[DFT-PBEsol] ordered InP0.75Sb0.25 (#121) (remark: doubtful: the gap is so narrow that the bands may be inverted): harmonic average of the effective mass of holes over crystal directions = 0.054 m0
[DFT (r2SCAN)] CsInI2 (cesium indium iodide) (#164): harmonic average of the effective mass of holes over crystal directions = 1.304 m0
[DFT-PBE] BaSrHfSnO6 (#82) (remark: doubtful): harmonic average of the effective mass of holes over crystal directions = 1.937 m0
[DFT-PBEsol] ordered Zn0.375Hg0.125Cd0.5Te (#5): harmonic average of the effective mass of holes over crystal directions = 0.128 m0, enthalpy of mixing ΔH_mix from the I-42d end members ZnCdTe2 and HgCdTe2 = 3.387 meV atom⁻¹
[DFT-PBE] Mg3Cd3Te5S (#157): harmonic average of the effective mass of holes over crystal directions = 0.294 m0, enthalpy of mixing ΔH_mix from the P3m1 end members MgCdS2 and MgCdTe2 = 1.847 meV atom⁻¹
[RPBE] ordered Mg0.5Zn0.5Sn0.5Ge0.5O3 (#146): harmonic average of the effective mass of holes over crystal directions = 3.590 m0, enthalpy of mixing ΔH_mix from the R3 end members MgZnSn2O6 and MgZnGe2O6 = 4.949 meV atom⁻¹
[PBE+D3(BJ)] CaH2O2 (#164): harmonic average of the effective mass of holes over crystal directions = 1.272 m0
[LAK] Sc2AlN3 (scandium aluminum nitride) (#12): harmonic average of the effective mass of holes over crystal directions = 0.428 m0